Calculated properties

gas-phase formation of TiH4 and SiH3F from TiH3F and SiH4 via ligand exchange by ωB97M-V//ωB97X-D3(BJ) (remark: not checked against measurements) -> enthalpy change from reactants to products at 298 K 119.1 kJ/mol, ΔG of reaction at 100 °C and 1 bar 119.0 kJ/mol, ΔG of reaction at 200 °C and 1 bar 118.9 kJ/mol, ΔG of reaction at 300 °C and 1 bar 118.8 kJ/mol, ΔG of reaction at 400 °C and 1 bar 118.7 kJ/mol
theta-Al2O3, H in an interstitial position paired with an Al vacancy (H_i–V_Al), charge +1, spin 3/2, on the Al site with 4 O at a mean 1.77 Å, about Cs symmetry, nucleus: Al with 4 O at 1.75 to 1.80 Å, 3.38 Å from the atom with the most spin, mean of 2 alike by HSE06 -> ²⁷Al CQ -8.57 MHz, asymmetry parameter of the electric-field-gradient (EFG) tensor 0.40, net spin within the atom's Voronoi cell -0.003 electrons, atomic s spin population ρs (PAW sphere) -0.002 electrons, p contribution to the site's PAW-sphere spin magnetisation -0.003 electrons, atomic d spin population ρd (PAW sphere) 0.001 electrons
gas-phase formation of WH2Cl4 and SiH3Cl from WHCl5 and SiH4 via ligand exchange by ωB97M-V//ωB97X-D3(BJ) (remark: not checked against measurements) -> enthalpy change from reactants to products at 298 K -60.7 kJ/mol, ΔG of reaction at 100 °C and 1 bar -66.2 kJ/mol, ΔG of reaction at 200 °C and 1 bar -67.7 kJ/mol, ΔG of reaction at 300 °C and 1 bar -69.2 kJ/mol, ΔG of reaction at 400 °C and 1 bar -70.7 kJ/mol
Cu substituting for Mo at the coincidence interface of tetragonal MoSi2(110) with O-terminated α-quartz SiO2(0001), most compressed Mo site substituted (one solute per 1.59 nm²), 9:7 commensurate cells, misorientation 19°, SiO2 strains 4.4% and 4% by r2SCAN (remark: not checked against measurements; an idealized interface, with no sites tried inside the SiO2; the partner has distorted) -> energy change on moving the solute from a substitutional site in bulk MoSi2 to the segregation site -1.28 eV
the reaction BH3* + F* → BH2* + HF* on Ir(211) precovered with 12.8 F per nm², 1.09 nm² cell by rev-vdW-DF2 (remark: not checked against measurements; the layer rearranges into a higher form than its reference, and a lower one may exist; a bond is so stretched that an adsorbate may be little more than its pieces; an adsorbed state may be short-lived) -> reaction energy for separately adsorbed reactants and products -0.61 eV
rhombohedral perovskite LaAlO3, Pd in an interstitial position (Pd_i) by HSE06 (remark: a lower state may be missing; this method missed its lab check on levels) -> zero-phonon energy for electron capture at a centre of charge +2 2.75 eV, Franck–Condon shift for electron capture at charge +2 1.41 eV, average phonon energy for electron capture in charge state +2 82 meV, lower bound on the electron–phonon coupling strength (Huang–Rhys S) for electron capture at defect charge +2 17.3, classical activation energy for non-radiative electron capture by a centre of charge +2 0.32 eV, emission peak energy for radiative electron capture in charge state +2 1.33 eV
H transfer from HCOOH* to dmap*, giving Hdmap* and HCOO*, on Cu(111), Hdmap: 1-dimethylamino-2-propanol, dmap: 1-dimethylamino-2-propoxide by RPBE//rev-vdW-DF2 (remark: no saddle, as the path falls straight to the products) -> E_max(proposed path) − ΣE(separately adsorbed reactants) 0.06 eV
CHC(O)CHCC on the Al/Ru-terminated (110) surface of RuAl by rev-vdW-DF2 (remark: this method missed its lab check) -> ΔEf (vs. CH4(g), H2O(g), H2(g)) 6.00 eV
bare GaN(10-10) slab, etch step (*N)2(*NH)GaF → the surface without it + GaF(g) (GaF leaving; once the site has reacted with 1 HF), simulation cell of 0.99 nm² by HSE06-D3(BJ)//r2SCAN+rVV10 (remark: not checked against measurements) -> reaction energy E_rxn with the separated products as the final state 7.00 eV, desorption energy E_des of the volatile product 3.29 eV
3C-SiC (F-43m) with Mg on 1.56% of the Si sites (7.6×10²⁰ cm⁻³), periodic array of neutral dopants, at the undoped r2SCAN lattice, no spin-orbit coupling by LAK on r2SCAN geometries (remark: not checked against measurements) -> calculated Eg (undoped host) 2.134 eV
a Si dangling bond (backed by three O) near the interface of SiO2 on Si(001) (model 3), 3.6 Å into the amorphous SiO2 from interface 2, total charge 0, reaction: Si• + H2O → Si-OH + H by r2SCAN+rVV10 (remark: one path at one site in one model; the bonds that change differ from those named; the products have a lower arrangement; not checked against measurements) -> backward barrier 0.67 eV
Mo3Si (#223), Li in solid solution, chemical potentials bounded by the elemental phases or spontaneous vacancy formation, competing compounds not considered by PBEsol on r2SCAN geometries (remark: not checked against measurements) -> Q_int (equilibrium, Mo-rich, from the most stable site) 4.88 eV, Q_int (equilibrium, Si-rich, from the most stable site) 4.88 eV
clean C54-TiSi2(001), C atom (in C2H6ClSi; bonded to 3 H and Si; one of 2 alike) of reacted SiMe2Cl2 (split into C2H6ClSi (on Si and Ti) and Cl (on Ti)), surface coverage 0.64 nm⁻² by r2SCAN ΔSCF on r2SCAN+rVV10 geometries (remark: not checked against measurements; the thin slab distorts; the surface is metastable, as it has a lower form; other products may be lower) -> core-level C 1s binding-energy shift (relative to C bonded to 3 H and Si in gaseous SiMe2Cl2, after adding the adsorbate-free surface's work function) -2.11 eV, initial-state part of the C 1s shift (relative to C bonded to 3 H and Si in gaseous SiMe2Cl2, after adding the adsorbate-free surface's work function) -0.09 eV, final-state (screening) part of the C 1s shift (relative to C bonded to 3 H and Si in gaseous SiMe2Cl2, after adding the adsorbate-free surface's work function) -2.02 eV
amorphous multicomponent oxide with In, Ga and Zn cations in a mole ratio of 2:3:1, O atom (bonded to 2 In and 1 Ga; to 2 In, 1 Ga and 1 Zn without the defect; 2.96 Å from the defect) at an O vacancy (charge 0; the missing O was bonded to 3 In and 1 Ga; nearest metals In at 1.7 Å, In at 2.3 Å, Ga at 2.5 Å, Ga at 2.8 Å and In at 2.8 Å) by HSE06 on r2SCAN geometries (remark: such values missed their lab check; a learned potential made the glass; the sign means little, as η is near 1) -> ¹⁷O quadrupolar coupling constant C_Q 3.80 MHz
borosilicate glass (Si30B8O72 model, Si:B = 15:4), one N2 molecule, at one cell's bottleneck, in a ring of 7 Si, 3 B and 10 O atoms, centred 2.42 Å from the nearest atom of the undisturbed glass, closest contact N to B 2.66 Å by transition-state theory on r2SCAN+rVV10 (remark: not checked against measurements; the glass is a bond-switching model; uncertain by an order of magnitude or more; a real film may be far more permeable) -> log10(P in mol/m/s/Pa) for the given cell, dilute-gas regime, 200 °C -18.3, log10(P in mol/m/s/Pa) for the given cell, dilute-gas regime, 400 °C -17.0, log10(P in mol/m/s/Pa) for the given cell, dilute-gas regime, 900 °C -15.6
N2H4 adsorbed on C2H5-precovered Ru(10-15) with 5.9 C2H5 per nm², in-plane cell area 1.35 nm² by optB88-vdW//rev-vdW-DF2 (remark: the same calculation in rev-vdW-DF2 missed its lab check on clean surfaces; the layer has a lower arrangement that the search missed; the search may have missed a lower arrangement of the layer) -> adsorption energy E_ads (negative = bound) -0.95 eV, adsorption energy relative to that on the clean surface (positive = destabilized) 1.05 eV
bare anatase TiO2(101), surface Ti atom (bonded to 5 O, and to O of the adsorbate; 0.8 Å below the adsorbate-free surface's top heavy atom) beside intact adsorbed CoCp(CO)2, coverage 0.86 per nm² by r2SCAN ΔSCF on r2SCAN+rVV10 geometries (remark: its lab check passed, but had no case like this; its calibration, in a metal, may not carry over; less sure, as electrons probably drifted into a level that the hole pulls down; less sure for a transition metal in a compound) -> EB(Ti 2p3/2) (adsorbate-free surface E_vac = 0, calibrated to one experimental line) 463.18 eV
4H-SiC (#186), P atom occupying a Si lattice site paired with a Be atom occupying a Si lattice site (P_Si–Be_Si), 4H polytype, charge 0, spin 1/2, on the hexagonal site of Si and the quasi-cubic site of Si, about C1 symmetry, nucleus: Si with 4 C at 1.86 to 1.90 Å, 1.86 Å from the atom with the most spin, the highest in isotropic coupling's size of 3 such by r2SCAN on HSE06 geometries -> net spin within the atom's Voronoi cell 0.004 electrons
amorphous As2Se3, one Ar atom by PBE0-D3(BJ) on r2SCAN+rVV10 geometries (remark: not checked against measurements; a learned potential made the glass; in some cells one of the path's saddles is unconfirmed, so the barrier may be too low, or a lower path may be missing, or the top is approximate, as no saddle converged) -> median activation energy of permeability for 5 model cells (peak of the lowest-barrier path across the glass, gas-phase reference) 0.95 eV, median percolation barrier for diffusion through 5 glass cells, each measured from its deepest site 1.01 eV
diffusion of Hf along the Ru(0001)–TiN(111) coincidence boundary, TiN being Ti-terminated, coincidence-site match of 16:13 surface cells, θ = 13.9°, TiN strain 0.3%, 0.3% by r2SCAN (remark: this method missed its lab check; an idealized interface) -> segregation energy relative to the most stable site in bulk Ru (negative = favourable) -0.30 eV
interstitial H at the RuAl(110)/O-terminated α-quartz SiO2(0001) interface, areal solute density 1/1.26 nm⁻², commensurate 10:6 surface cells, θ = 0°, ε(SiO2) = 1.1%, -1% by RPBE (remark: not checked against measurements; an idealized interface, with no sites tried inside the SiO2; the partner has distorted; the host has moments that may be an artifact; the interface was relaxed in a higher electronic state) -> segregation energy for the energetically preferred site, interstitial solute in bulk RuAl as reference (negative = stable segregation) -1.04 eV
α-quartz GeO2 (P3121), Hf on Ge's site next to P on Ge's site, charge 0, spin 1/2, about C1 symmetry, nucleus: O with 1 P at 1.53 Å and 1 Hf at 2.23 Å, 2.63 Å from the atom with the most spin by HSE06 (remark: this charge is never the stable one) -> ¹⁷O HFC principal value Aii (lowest in magnitude) -109 MHz, ¹⁷O A-tensor eigenvalue of intermediate magnitude -109 MHz, principal component of A(¹⁷O) with the largest absolute value -140 MHz, core correction A1c to the ¹⁷O Fermi-contact hyperfine coupling 6.49 MHz
the reaction Si3H8* → SiH3SiH2* + SiH3* on Si-terminated MnP-type RhSi(011) (axes b < a < c) precovered with 4.4 PF3 per nm², 1.58 nm² cell by optB88-vdW//rev-vdW-DF2 (remark: the same calculation in rev-vdW-DF2 missed its lab check on clean surfaces' barriers; it may split as it lands; only an estimate, as no saddle converged) -> intrinsic activation energy of the surface step, from the adsorbed reactant 0.76 eV
bare wurtzite ZnO(10-10), ordered monolayer of the carboxylic acid C11H5F17O2 (R-COOH → RCOO* + H*, R = 1H,1H,2H,2H-perfluorodecyl, H* on a surface anion), 2.39 molecules per nm², 2 per cell by optB88-vdW on rev-vdW-DF2 geometries (remark: not checked against measurements) -> reaction energy per molecule relative to the uncoated surface and gas-phase molecules (negative = favorable) -3.62 eV
slab model of the cubic ZrO2 (100) surface (Fm-3m, free-standing, 6 cation layers), each surface carrying 1 added H2O per 26 Å² by r2SCAN on r2SCAN+rVV10 geometries (remark: the same calculation in r2SCAN+rVV10 missed its lab check; the film left that phase as it relaxed, and what it became depends on the search; the bare film was held to its symmetry) -> average adsorption energy E_ads per H2O molecule, referenced to the clean slab (negative if favourable) -3.903 eV
wurtzite BeO, B atom occupying a Be lattice site (B_Be), defect charge of -1 by r2SCAN (remark: such values missed their lab check) -> average change in oxygen 1s binding energy from its perfect-crystal value for 2 atoms 1.5 Å from the defect center (initial-state approximation) -0.27 eV, initial-state O 1s BE shift vs. pristine bulk (one atom, 1.6 Å from defect center) 0.15 eV, initial-state O 1s ΔBE referenced to the defect-free host (1 atom, distance to defect center 2.6 Å, algebraic minimum over 2 nonequivalent sites at that distance) -2.10 eV, O 1s BE(defective) − BE(pristine), initial state only, 2-atom mean for the higher-valued of 2 kinds of site at 2.6 Å from the defect centre -0.64 eV, initial-state O 1s BE shift vs. pristine bulk (one atom, 2.7 Å from defect center) -1.01 eV, average change in oxygen 1s binding energy from its perfect-crystal value for 2 atoms 3.6 Å from the defect center (initial-state approximation) -0.97 eV
the aqueous cleavage of the Si-Si bond of Si(OH)3-Si(SiH3)3 (a cluster model of silicon) by water, 3 further explicit waters, in pure water, associative path by LC-ωPBE-D3(BJ)/SMD//B3LYP-D4 (remark: this method missed its lab check; the change with temperature is unreliable) -> log10 of the Eyring rate constant per bond (s⁻¹) in pure water at 80 °C -0.7, log10 of the Eyring rate constant per bond (s⁻¹) in pure water at 160 °C 0.3
gaseous Fe(OH), name: hydroxoiron by binary-encounter-Bethe (BEB) theory on G0W0 levels//ωB97X-D3(BJ) (remark: not checked against measurements; a ground state's spin is unsure) -> electron-impact total ionization cross section (TICS) at 8 eV 0.0632 Å², electron-impact total ionization cross section (TICS) at 10 eV 0.403 Å², electron-impact total ionization cross section (TICS) at 12 eV 0.827 Å², electron-impact total ionization cross section (TICS) at 15 eV 1.65 Å², electron-impact total ionization cross section (TICS) at 20 eV 2.90 Å², electron-impact total ionization cross section (TICS) at 30 eV 4.49 Å²
P diffusion toward the bulk at the Si-terminated PtSi(011) surface, axis order b < a < c, 1.3 nm⁻² of P, most stable site (depth ≤ 2.37 Å) to most stable site (depth 2.37–4.73 Å) by rev-vdW-DF2 (remark: not checked against measurements; metastable, as a structure with a displaced host atom lies over 1 eV lower; the saddle leads to a state with a displaced host atom; not the effective barrier, as the route passes a lower minimum that would trap the atom) -> transition-state energy relative to the initial state, excluding zero-point energy 1.84 eV
HfO2 (#29), Y atom occupying a Hf lattice site paired with a Ta atom occupying a Hf lattice site (Y_Hf–Ta_Hf), charge -1, spin 1/2, about C1 symmetry, nucleus: Y with 7 O at 2.19 to 2.35 Å, part of the defect, 3.7 Å from the atom with the most spin by DD-PBE0 on HSE06 geometries (remark: the electron may be partly the host's own) -> net spin within the atom's Voronoi cell 0.000 electrons
single Re atom on freestanding 1H-WSe2 monolayer with two adjacent Se column vacancies (four Se atoms missing) by RPBE on r2SCAN+rVV10 geometries (remark: not checked against measurements; leaving the opening costs more; at its deepest site the atom has taken the place of one W, which it pushed off) -> penetration barrier through the sheet from the most stable site 0.91 eV
ferroelectric LiTaO3 (R3c), vanadium (V, which isn't a vacancy) on Li's site by HSE06 (remark: this method missed its lab check on levels) -> zero-phonon energy for electron capture at a centre of charge +3 2.90 eV, Franck–Condon shift for electron capture at charge +3 1.24 eV, average phonon energy for electron capture in charge state +3 80 meV, lower bound on the electron–phonon coupling strength (Huang–Rhys S) for electron capture at defect charge +3 15.5, classical activation energy for non-radiative electron capture by a centre of charge +3 0.56 eV, emission peak energy for radiative electron capture in charge state +3 1.66 eV